First-principles data

crystal & system & theory & remark & ¹⁷O NMR quadrupolar coupling parameter C_Q [MHz] \\
\hline
amorphous multicomponent oxide with In, Ga and Zn cations in a mole ratio of 2:1:2 & O atom (bonded to 3 In and 1 Zn; 3.25 Å from the defect) at an O vacancy (charge +2; the missing O was bonded to 2 In and 2 Zn; nearest metals In at 2.4 Å, Zn at 2.7 Å, In at 2.8 Å, Zn at 3.2 Å and In at 3.6 Å) & LAK on r²SCAN geometries & such values missed their lab check; a learned potential made the glass; includes a lasting rearrangement of the glass; the sign means little, as η is near 1 & -3.33 \\